compound & symmetry & method & formation energy per atom [eV per atom] \\
\hline
trigonal CoMnIO$_{6}$ & P$\bar{3}$1c & r2SCAN+U & -1.06 \\